[r²SCAN] trigonal Ga₂NP in P3m1, uniaxial strain ∥ [0001]: -1.2%: mean lateral strain ε_lat = 0.255 %